Simulation summary

optB88-vdW//rev-vdW-DF2 run on the reaction CH3CH2I* → C2H5* + I* on Mo(110) precovered with 10.7 O per nm², 1.12 nm² cell (remark: the same calculation in rev-vdW-DF2 missed its lab check on clean surfaces' barriers; the layer has a lower arrangement that the search missed; the barrier may be too high, as the path starts above the reactants' lowest state; the layer rearranges into a higher form than its reference, and a lower one may exist; any barrier to entering the layer is left out) finished: saddle-point energy with respect to the gaseous reactant = -0.35 eV
r2SCAN+rVV10//rev-vdW-DF2 run on reaction Ir(MeCp)(cod)* → Ir(cyclo[CCH2CH2CHCHCH2CH2CH])(MeCp)* + H* on Ir(211) precovered with 5.5 H per nm², 1.82 nm² cell, cod: 1,5-cyclooctadiene (remark: the same calculation in rev-vdW-DF2 missed its lab check on clean surfaces' barriers; the barrier may be far too high, as the path may not begin at the reactant's lowest pose; any barrier to entering the layer is left out) finished: saddle-point energy with respect to the gaseous reactant = -3.20 eV
optB88-vdW//rev-vdW-DF2 run on loss of one H atom from adsorbed CH3CH(CH3)OH to the Ru(0001) surface, leaving CH3C(CH3)OH* and H*, at a CH2CHCHCH2 precoverage of 2.0 per nm², surface cell area 1.02 nm² (remark: the same calculation in rev-vdW-DF2 missed its lab check on clean surfaces' barriers; any barrier to entering the layer is left out) finished: saddle-point energy with respect to the gaseous reactant = 0.19 eV
rev-vdW-DF2 run on reaction Rh(EtCp)(CO)2* → Rh(EtCp)(CO)* + CO* on Rh(111) precovered with 7.6 CO per nm², surface cell area 1.57 nm² (remark: this method missed its lab check on clean surfaces' barriers; any barrier to entering the layer is left out) finished: saddle-point energy with respect to the gaseous reactant = -2.91 eV